Simulation summary

Q: What does MACE-MPA-0 (machine-learned potential) give for Ba2Sc4ZrTiO12 in Pm, No. 6?
A: The V/N is 13.2 Å³/atom.

Task: estimate the GGA-PBE result for Zn3InAlO6 in R3m (remark: doubtful: it includes the strain energy of another functional's geometry).
Answer: formation enthalpy -1.79 eV per atom